According to rVV10, a Nb-for-Ta substitution (NbTa) in TaPtS$_2$Se$_2$ (P3m1, trigonal) (1 in 4) has a density of states within about 0.4 eV of the Fermi energy of 0.346 states/eV per atom.

At the DFT-LDA level, Sc$_4$AgZnGa$_2$ (R$\bar{3}$m, rhombohedral) shows a density of states within about 0.4 eV of the Fermi energy of 0.766 states/eV per atom.

At the rev-vdW-DF2 level, Hf3Zr2Ge3 (P63/mcm) shows a density of states within about 0.4 eV of the Fermi energy of 0.510 states/eV per atom.

According to r2SCAN+SOC, a Si-for-Sb substitution (SiSb) (next to 3 Ag) in Ba$_2$AgAuSb$_2$ (P$\bar{6}$m2, hexagonal) (1 in 8) has a density of states within about 0.4 eV of the Fermi energy of 0.220 states/eV per atom.

At the HSE level, La2PdZn4Ga3 (P-4m2) shows a density of states within about 0.4 eV of the Fermi energy of 0.347 states/eV per atom.

At the r²SCAN level, a neutral vacancy on the In sublattice (VIn) (site 2 of 2) in Au$_2$In$_2$BiSb (P$\bar{4}$m2, tetragonal) (24-atom cell) shows a density of states within about 0.4 eV of the Fermi energy of 0.408 states/eV per atom.

According to r²SCAN, Ti8Ru6CuAg (Fmm2) has a density of states within about 0.4 eV of the Fermi energy of 0.587 states/eV per atom and an energy of mixing ΔE$_{mix}$ (reference states: Ti$_4$Ru$_3$Cu and Ti$_4$Ru$_3$Ag, both in space group Fmmm) of -0.088 meV/atom.

At the GGA-PBEsol level, a Mg-for-In substitution (MgIn) (next to 4 Ga and 8 In) in In$_6$GaBi (P4/mmm, tetragonal) (1 in 24) shows a density of states within about 0.4 eV of the Fermi energy of 0.435 states/eV per atom.

According to GGA-PBEsol, AgSbTe (C2/m, monoclinic) has a density of states within about 0.4 eV of the Fermi energy of 0.294 states/eV per atom.

At the r²SCAN level, a Sn-for-In substitution (SnIn) in Hf$_3$Rh$_2$In$_3$ (P31m, trigonal) (1 in 18) shows a density of states within about 0.4 eV of the Fermi energy of 0.407 states/eV per atom.

At the HSE level, Ta$_2$VN$_3$ (P$\bar{6}$m2, hexagonal) shows a density of states within about 0.4 eV of the Fermi energy of 0.042 states/eV per atom.

According to GGA-PBEsol, neutral interstitial S (S$_{\mathrm{i}}$) in ordered In$_{0.5}$Ga$_{0.5}$S (I4/mcm, tetragonal) (32-atom cell) has a density of states within about 0.4 eV of the Fermi energy of 0.118 states/eV per atom.

According to GGA-PBEsol, Sn substituting for Ga (site 2 of 2) in Sr5Ga2Bi (I4/mcm) (12.5% Sn) has a density of states within about 0.4 eV of the Fermi energy of 0.792 states/eV per atom.

According to r²SCAN, Ba$_4$Ni (Fdd2, orthorhombic) has a density of states within about 0.4 eV of the Fermi energy of 0.940 states/eV per atom.

At the HSE06+D3(BJ) level, a Br-for-S substitution (BrS) (site 4 of 4) in Ta$_2$NbWS$_8$ (Pmm2, orthorhombic) (1 in 32) shows a density of states within about 0.4 eV of the Fermi energy of 0.360 states/eV per atom.

According to rev-vdW-DF2, As substituting for Si (8-fold site) in Hf5Si4 (P63/mcm) (4.17% As) has a density of states within about 0.4 eV of the Fermi energy of 0.433 states/eV per atom.

According to r²SCAN, neutral interstitial O (O$_{\mathrm{i}}$) in SrRhCoO$_6$ (P312, trigonal) (27-atom cell) has a density of states within about 0.4 eV of the Fermi energy of 0.358 states/eV per atom, a spin polarization near E$_F$ of -51.00 %, a cell spin magnetic moment of 9.999 μB and a largest atomic spin magnetic moment of 1.059 μB.

According to GGA-PBEsol, a S-for-O substitution (SO) in Ra$_2$YOsO$_6$ (Fm$\bar{3}$m, cubic) (1 in 18) (remark: not the ground state; doubtful) has a density of states within about 0.4 eV of the Fermi energy of 0.236 states/eV per atom, a spin polarization near E$_F$ of 16.35 %, a cell spin magnetic moment of 3.021 μB and a largest atomic spin magnetic moment of 1.393 μB.

According to GGA-PBEsol, a Ni-for-Pt substitution (NiPt) (site 4 of 4) in FeCo$_7$Pt$_8$ (C2/m, monoclinic) (1 in 24) has a density of states within about 0.4 eV of the Fermi energy of 1.126 states/eV per atom, a spin polarization near E$_F$ of -53.34 %, a cell spin magnetic moment of 56.28 μB and a largest atomic spin magnetic moment of 2.966 μB.

At the mBEEF level, Ti$_3$RhCo$_8$ (P2/m, monoclinic) (remark: doubtful) shows a density of states within about 0.4 eV of the Fermi energy of 0.580 states/eV per atom, a spin polarization near E$_F$ of -82.42 % and a largest atomic spin magnetic moment of 1.557 μB.

According to rev-vdW-DF2, WMo$_2$O$_8$ (P$\bar{3}$m1, trigonal) has a density of states within about 0.4 eV of the Fermi energy of 0.286 states/eV per atom.

At the TPSS level, A15 Cr$_3$Ir shows a density of states within about 0.4 eV of the Fermi energy of 1.380 states/eV per atom.

According to DFT-LDA, TiCoPtCu (Pmmm, orthorhombic) has a density of states within about 0.4 eV of the Fermi energy of 0.419 states/eV per atom.

At the GGA-PBEsol level, neutral interstitial Ca (Ca$_{\mathrm{i}}$) in CaYZn$_{10}$ (Pmmm, orthorhombic) (24-atom cell) shows a density of states within about 0.4 eV of the Fermi energy of 0.277 states/eV per atom.